Simulation summary

r2SCAN gives ReBa₂H₇ in Fmm2, orthorhombic an electron effective mass along c of 0.69 m_0, an electron effective mass along the b axis of 0.81 m_0 and an electron effective mass along a of 2.0 m_0.
r2SCAN predicts that EuGd(PO4)2 in I-4m2 has an electron effective mass in the ab plane of 38 m_0 and an electron effective mass along c of 25 m_0.
r2SCAN gives VNpSr₂O₆ in P2₁/c, monoclinic an electron effective mass at 2° from c* of 2.8 m_0, an electron effective mass along the b axis of 10 m_0 and an electron m* at 2° relative to the a axis of 18 m_0.
r2SCAN gives TaCrBa₂S₆ in R3̄m, rhombohedral an electron effective mass in the ab plane of 0.62 m_0 and an electron effective mass along c of 5.0 m_0.
r2SCAN+U predicts that MoK₂Cl₂F₄ in C2/m, monoclinic has an electron effective mass along the b axis of 7.2 m_0.
r2SCAN gives Cs4Zn3F10 in Cmce an electron effective mass along c of 0.47 m_0, an electron effective mass along a of 0.49 m_0 and an electron effective mass along the b axis of 0.49 m_0.
r2SCAN gives ReNa₂F₇ in C2/c, monoclinic an electron effective mass along the b axis of 34 m_0.
r2SCAN+rVV10 gives C₂H₆F₃NOSi in P2₁/c, monoclinic an electron effective mass along the b axis of 0.83 m_0, an electron effective mass at 5° from c* of 2.4 m_0 and an electron m* at 5° relative to the a axis of 4.5 m_0.